Formula; Space group; System; Theory; Result
ReRh2; Cmcm; +1% (010) biaxial strain; DFT-PBEsol; lowest q = 0 optical phonon frequency ν_opt (minus sign if imaginary) 104.5 cm-1
Ta3MoC4; Pmmm; -; DFT-PBEsol; compression modulus 346 GPa
MgNi; P4/mmm; -; hybrid DFT (HSE06); heat of formation -0.16 eV/atom
wurtzite-derived Mg2PN3; -; -; vdW-DF3-opt2; heat of formation -1.10 eV/atom